Crystal & Space group & Theory & Result \\
\hline
Rb$_2$AgVS$_4$ & Fddd & r²SCAN & energy of formation -1.14 eV per atom \\
Y$_2$CoSn$_6$ & Cmmm & r²SCAN & density 7.25 g/cm³; energy above competing phases 15 meV/atom; cohesive energy 4.03 eV/atom; states at Fermi level 0.40 per eV per atom \\